Calculated properties

an O vacancy near the interface of SiO2 on Si(110) (5.0 Å into the amorphous SiO2 from interface 1, total charge 0, reaction: Si-Si + H2 → Si-H + H-Si) was studied in r2SCAN+rVV10 (remark: one path at one site in one model; not checked against measurements), where its E<sub>IS</sub> − E(site⁰) − E(H<sub>2</sub>, gas) equals 0.01 eV, its saddle-point energy relative to the neutral site and H<sub>2</sub> at infinite separation equals 2.05 eV and its final-state energy relative to the isolated neutral site and gas-phase H<sub>2</sub> equals -0.51 eV.
Within r2SCAN ΔSCF on r2SCAN+rVV10 geometries, a Ti atom (in Cl3Ti; bonded to 3 Cl, and to 2 O of the surface) of the adsorbed product of the step O-H* + TiCl4 → O-TiCl3* + HCl on (001)-oriented anatase TiO<sub>2</sub> after surface hydroxylation (4.7 × 10¹⁴ terminal OH groups/cm²) (surface coverage 0.78 nm⁻²) (remark: its lab check passed, but had no case like this; the real surface's full reconstruction is left out; the product may have lower forms; less sure for a transition metal in a compound) is found to have a binding energy offset of the titanium 2p3/2 photoemission peak from the substrate's own peak of -0.43 eV, an initial-state contribution to the Ti 2p3/2 core-level shift relative to the substrate peak of -0.68 eV and a final-state contribution to the Ti 2p3/2 core-level shift relative to the substrate peak of 0.25 eV.
The N<sub>O</sub>–Va<sub>O</sub> pair in ZrSiO<sub>4</sub> (I4<sub>1</sub>/amd) (charge +2, spin 1/2, about Cs symmetry, nucleus: Zr with 6 O at 2.01 to 2.22 Å and 1 N at 2.28 Å, 2.28 Å from the atom with the most spin) was studied in r2SCAN on HSE06 geometries (remark: the isotropic part lacks core polarization; in a test radical the isotropic part was over 25% off the all-electron value), where its axial hyperfine parameter b of ⁹¹Zr (defined by A∥ = a + 2b) equals 0.81 MHz.
Within LAK on r2SCAN geometries, an O atom (bonded to 1 In and 3 Zn; 3.10 Å from the defect) at interstitial H (charge -1; as H on metal; nearest metals Zn at 1.6 Å, In at 2.0 Å, Zn at 2.4 Å, Zn at 2.6 Å and Zn at 3.2 Å) in amorphous In-Ga-Zn-O (In:Ga:Zn = 5:1:6) (remark: such values missed their lab check; a learned potential made the glass; usually not the lowest form at this charge; includes a lasting rearrangement of the glass) is found to have an oxygen-17 quadrupolar coupling C_Q of -4.29 MHz.
The reaction Si-Si + NH3 → Si-NH2 + H-Si of one molecule with one Si-Si bond in amorphous silicon nitride with excess silicon and 13 at.% incorporated H (SiN:H, simulated as Si<sub>52</sub>N<sub>56</sub>H<sub>16</sub>) (at a single 2.43 Å bond chosen to give a low transition state, with the attacked Si bonded to 3 N and 1 Si and the departing Si bonded to 1 H, 2 N and 1 Si at 106°, 110° and 117° to the bond) was studied in PBE0-D3(BJ) on r2SCAN+rVV10 geometries (remark: barely checked against measurements; the glass is a bond-switching model; other bonds change too; probably about 0.2 eV too low, to judge by coupled cluster on molecules; the highest of 2 saddles; leaves out any barrier to the bond's final parting; a higher saddle may lie on the way), where its energy of the transition state with respect to the separated reactants (free molecule and glass) equals 1.03 eV and its activation energy relative to the molecule's lowest-energy state next to the bond equals 1.51 eV.
the reaction Ni(EtCp)* + H* → Ni* + EtCpH* on Al-terminated Ni2Al3(10-11) (EtCpH: 1-ethylcyclopentadiene) was studied in r2SCAN+rVV10//rev-vdW-DF2 (remark: the same calculation in rev-vdW-DF2 missed its lab check; the surface itself rearranges; the saddle is only one stage's, and another may be higher; DFT didn't follow the whole path), where its E<sub>TS</sub> − E<sub>IS</sub>, with the reactants adsorbed separately as the initial state equals 3.02 eV.
N on As's site next to S on As's site in zinc-blende GaAs (F-43m) (charge 0, spin 1/2, about Cs symmetry, nucleus: Ga with 1 S at 2.42 Å and 3 As at 2.44 to 2.45 Å, 4.46 Å from the atom with the most spin) was studied in HSE (remark: this charge is never the stable one; probably depends on the cell's size; rough, as it's sensitive to the k-mesh; the isotropic part lacks core polarization), where its smallest-magnitude principal value of the ⁶⁹Ga hyperfine tensor equals 164 MHz, its middle principal value of A(⁶⁹Ga) by magnitude equals 166 MHz and its ⁶⁹Ga principal hyperfine coupling constant (largest in magnitude) equals 182 MHz.
Within r2SCAN on r2SCAN+rVV10 geometries, a C atom (in C2H5; bonded to 3 H and C) of the adsorbed product of the step ZnEt2 → ZnEt* + Et* on bare (111)-oriented nickel surface (surface coverage 1.20 nm⁻²) (remark: the product may have lower forms) is found to have an initial-state Bader charge of C (no core hole) of -0.03 e, a Bader charge on core-ionised C, counting the hole's positive charge of -1.08 e and an adsorbate Bader electron gain in the core-hole state (overstates charge transfer) of 0.56.
Within DD-RSH-CAM, the point defect Pt<sub>Sc</sub> in ordered Sc<sub>0.125</sub>Al<sub>0.875</sub>N (Cm) (ordered alloy) is found to have a closest platinum–nitrogen distance, charge state 0 of 2.07 Å, an off-center displacement of Pt (charge state 0) of 0.09 Å, a closest platinum–nitrogen distance, charge state -1 of 2.11 Å, an off-center displacement of Pt (charge state -1) of 0.33 Å, a closest platinum–nitrogen distance, charge state -2 of 2.08 Å and an off-center displacement of Pt (charge state -2) of 0.51 Å.
An O atom (bonded to 3 In and 1 Ga; 3.91 Å from the defect) at interstitial H (charge -1; as H on metal; nearest metals In at 1.7 Å, Ga at 2.4 Å, Ga at 2.9 Å, In at 2.9 Å and In at 3.2 Å) in amorphous In-Ga-Zn-O (In:Ga:Zn = 3:1:1) was studied in r²SCAN (remark: such values missed their lab check; a learned potential made the glass; usually not the lowest form at this charge), where its oxygen-17 quadrupolar coupling C_Q equals 1.11 MHz and its quadrupolar asymmetry equals 0.83.
Within r2SCAN with semicore states, an O atom (bonded to 2 In and 1 Ga at 1.83 to 2.15 Å) in amorphous In-Ga-Zn-O (In:Ga:Zn = 2:3:1) (quenched, defect-free, sample ID 6) (remark: such values missed their lab check; a learned potential made the glass) is found to have an oxygen-17 quadrupolar coupling C_Q of 5.55 MHz.
Within HSE06-D3(BJ) on r2SCAN+rVV10 geometries, a single H atom on free-standing graphene with a divacancy whose 4 edge carbons are substituted by N (remark: barely checked against measurements) is found to have an atomic binding energy at the strongest binding site (free-atom reference, exothermic positive) of 3.92 eV, an E(adsorbed) − E(sheet) − ½E(H<sub>2</sub>), deepest site of -1.66 eV and an energy relative to an adatom on the pristine sheet, at its deepest site of -3.14 eV.
Within RPBE//rev-vdW-DF2, the reaction Ti(N(CH3)2)3(Cp)* → Ti(N(CH3)2)2(Cp)* + N(CH3)2* on Si-terminated C54-TiSi2(111) precovered with 13.2 H per nm² (1.82 nm² surface supercell) (remark: the surface itself rearranges; the layer rearranges into a lower form than its reference; counts from the reactant's rearranged layer; the top may be too high, as its layer is in a higher form than the reactant's; the search may have missed a lower arrangement of the layer; may include a further rebuilding of the surface; the reactant is unbound in this method, so this means little) is found to have an energy barrier for the surface reaction from the adsorbed initial state of 1.50 eV.
A neutral Bi atom on Si's site in clean Si(001)-2×1 with +1.5% in-plane biaxial strain (surface cell area 2.44 nm²) was studied in r2SCAN+rVV10 (remark: this method missed its lab check; the reference's carrier lies at the surface, so it depends on that one's depth), where its ΔE(9→6), negative when favorable equals -0.14 eV.
Within r2SCAN with HSE06 band edges, the point defect P<sub>Al</sub> in luzonite Ga<sub>0.75</sub>Al<sub>0.25</sub>As (ordered alloy) is found to have a (2+/1+) defect level above the top of the valence band of 0.72 eV, a (2+/1+) defect level below the bottom of the conduction band of 0.96 eV, a (1+/0) defect level above the top of the valence band of 1.03 eV and a (1+/0) defect level below the bottom of the conduction band of 0.64 eV.
Within r²SCAN, N on B's site in h-BN (P63/mmc) (net spin 0 μB at charge +2 and 1 μB at charge +1) (remark: one charge would lose its carrier to a band; such barriers missed their lab check, and real ones can be far lower) is found to have a classical thermal barrier for hole capture from the 1D configuration-coordinate model, starting charge state +1 of 0.16 eV and an activation barrier for capture of a hole at charge +1, Marcus model of 0.16 eV.
Within HSE06 on r2SCAN geometries, an O atom (bonded to 1 In and 2 Ga; 3.89 Å from the defect) at an O vacancy with one H 3.7 Å away (charge -1; as H on metal; the missing O was bonded to 2 In and 1 Ga; the metals nearest to the vacant site are In at 2.0 Å, In at 2.0 Å, In at 3.4 Å, In at 3.4 Å and In at 3.5 Å) in amorphous In-Ga oxide (In:Ga = 3:1) (remark: such values missed their lab check; a learned potential made the glass; metals trap two of the electrons, and in HSE06 such forms are almost never as stable as charge +1) is found to have an oxygen-17 quadrupolar coupling C_Q of 5.20 MHz.
Within LAK on r2SCAN geometries, an In atom (bonded to 5 O and 1 H; to 6 O without the defect; 1.84 Å from the defect) at an O vacancy holding one H (charge -1; as H on metal; the missing O was bonded to 4 In; nearest metals In at 1.7 Å, In at 1.8 Å, In at 2.2 Å, In at 2.4 Å and Zn at 3.2 Å) in amorphous In-Ga-Zn-O (In:Ga:Zn = 5:1:3) (remark: such values missed their lab check, which had only other elements; a learned potential made the glass; it may ionize in a larger cell; metals trap two of the electrons, and in HSE06 such forms are almost never as stable as charge +1) is found to have a ¹¹⁵In quadrupole coupling C_Q (eQV_zz/h) of 225 MHz.
Within r2SCAN + one-dimensional multiphonon theory with HSE06 coupling, Cd on Ga's site next to a vacancy of Ga in wurtzite GaN (P63mc) (net spin 1 μB at charge +1 and 0 μB at charge 0) (remark: the same atoms are lower as another defect; other routes probably dominate; depends on where the coupling is taken; such values missed their lab check badly, and real capture can be far faster) is found to have a σ<sub>n</sub>(T = 300 K) for direct multiphonon capture of an electron at a defect of charge +1 of 7.6e-23 cm².
Within rev-vdW-DF2, a heterobilayer of parallel GaSe-type AlS stacked on HfS<sub>2</sub> in the AbC AbbA configuration (sites labeled bottom to top, uppercase for anions and lowercase for cations, strained to the same lattice parameter) (remark: not checked against measurements) is found to have an interlayer separation measured between the facing planes of atoms of 3.026 Å, a potential step ΔV (upper minus lower vacuum) of 85.5 mV, a rigid-layer shear mode frequency of 20.0 cm^-1 and a wavenumber of the rigid-layer breathing mode of 37.8 cm^-1.
Within HSE06//r2SCAN+rVV10, a lone Ni adatom on biaxially stretched single-layer WS<sub>2</sub> (3% tensile strain) (remark: the same calculation in r2SCAN+rVV10 missed its lab check on barriers) is found to have an adatom migration barrier for hopping in the most favourable direction of 0.773 eV.
The S<sub>O</sub>–Zr<sub>Hf</sub> pair in monoclinic HfO<sub>2</sub> (charge +2, on the O site with 3 Hf at 2.04 to 2.14 Å, atom: S with 1 O at 1.71 Å, 1 Zr at 2.50 Å and 4 Hf at 2.51 to 3.34 Å, part of the defect) was studied in HSE06 ΔSCF on r2SCAN geometries (remark: such values missed their lab check, which had only other elements), where its S 2p core-level binding energy shift relative to substitutional S on the O site in charge state 0 equals 3.28 eV.
Within HSE06 ΔSCF on r2SCAN+rVV10 geometries, a surface Ga atom (bonded to 5 O, and to F of the adsorbate; 1.9 Å below the adsorbate-free surface's top heavy atom; Ga-O 1.88 to 2.12 Å, Ga-adsorbate F 2.06 Å) beside intact adsorbed MoF6 on hydroxylated β-Ga<sub>2</sub>O<sub>3</sub>(010) surface with 5.8 terminal and 5.8 bridging OH groups per nm² (surface coverage 0.73 nm⁻²) (remark: its lab check passed, but had no case like this; its calibration, in a metal, may not carry over; at best metastable, as a reacted form is lower; a bond of the surface opens) is found to have a BE(Ga 2p3/2) relative to E<sub>vac</sub> of the surface prior to adsorption (single-line experimental calibration) of 1123.27 eV.
the reaction chd* → cyclo[CH2CHCHCHCHCH]* + H* on Ru(0001) precovered with 0.6 cymene per nm² (1.59 nm² cell, chd: 1,3-cyclohexadiene, cymene: p-cymene) was studied in RPBE//rev-vdW-DF2 (remark: any barrier to entering the layer is left out), where its transition-state energy relative to the gas-phase reactant equals -0.29 eV.